{"compound": "monoclinic Tl₃Ce₂CrSe₆", "space_group": "C2/m", "method": "r2SCAN+rVV10", "Tl-6s N(E_F) per eV per Tl atom": 0.004, "Tl-6p N(E_F) per eV per Tl atom": 0.042, "Ce-5d N(E_F) per eV per Ce atom": 0.027, "Ce-4f N(E_F) per eV per Ce atom": 2.59, "Cr-3d N(E_F) per eV per Cr atom": 0.30, "Se-4p N(E_F) per eV per Se atom": 0.024}
{"compound": "trigonal LiSrScCl₆", "space_group": "P3̄1c", "method": "hybrid DFT (HSE06)", "calculated minimum direct energy gap [eV]": 5.66, "calculated band gap including spin-orbit coupling [eV]": 5.63}